{"compound": "wurtzite BeO", "system": "Mg_Be defect, charge state q = 0", "method": "DFT-r2SCAN", "distance from Mg to O (the 3 nearest O) [Å]": 1.85, "stretching force constant between Mg and O (the 3 nearest O) [eV/Å²]": 13.1, "distance from Mg to O (the 4th nearest O) [Å]": 1.88, "stretching force constant between Mg and O (the 4th nearest O) [eV/Å²]": 11.5}
{"compound": "rutile SnO2", "system": "Mg_Sn defect, net charge -2 e", "method": "DFT-HSE06", "distance from Mg to O (the 2 nearest O) [Å]": 2.08, "stretching force constant between Mg and O (the 2 nearest O) [eV/Å²]": 2.1, "distance from Mg to O (the 3rd to 6th nearest O) [Å]": 2.10, "stretching force constant between Mg and O (the 3rd to 6th nearest O) [eV/Å²]": 1.7}
{"compound": "monoclinic ZrO2", "space_group": "P2_1/c", "system": "Mg_Zr defect, net charge -2 e", "method": "DFT-r2SCAN", "distance from Mg to O (the 4th nearest O) [Å]": 2.20, "stretching force constant between Mg and O (the 4th nearest O) [eV/Å²]": -0.4, "distance from Mg to O (the 5th nearest O) [Å]": 2.25, "stretching force constant between Mg and O (the 5th nearest O) [eV/Å²]": -1.0, "distance from Mg to O (the 6th nearest O) [Å]": 2.26, "stretching force constant between Mg and O (the 6th nearest O) [eV/Å²]": -0.8}